First-principles data

compound, symmetry, method, remark, logarithmic volume derivative of the magnetic moment, K [GPa]
AgCu2GeF8, P-1, r2SCAN, -, -0.27, 37.5
Sc6PdTe2, P-62m, r2SCAN, -, 1.72, 77.7
orthorhombic SmCoGa2, Cmmm, r2SCAN, 4f moments left out, 1.93, 93.2
hexagonal Sc4AuC2Sb, P-6m2, r2SCAN, -, 0.78, 108
Dy6CoTe2, P-62m, r2SCAN+rVV10, 4f moments left out, 4.20, 63.0
tetragonal ordered SrIn0.5Ga0.5, P4/mmm, r2SCAN, -, 8.14, 27.2
orthorhombic NiPd5, Cmmm, r2SCAN, -, 0.79, 184
rhombohedral Mg3MnCo8, R3m, r2SCAN, -, 0.48, 137
ZrCoPt2, P4/mmm, r2SCAN, -, 1.69, 207
tetragonal MnPt5Sb, P4/mmm, r2SCAN, -, 0.26, 196
monoclinic SrRu3O9, P2_1/m, r2SCAN, -, 0.29, 127
rhombohedral MnTi3S6, R-3, r2SCAN, -, 1.84, 53.9
tetragonal Mn2ZnIn, P4/mmm, r2SCAN, -, 0.53, 79.6
orthorhombic Y3Zn2Al3, Cmcm, r2SCAN, -, 0.21, 74.0
Ti2Fe2Rh2InGa, P-4m2, r2SCAN, -, 1.15, 160
Ti2V2In, I4/mmm, r2SCAN, -, 2.47, 109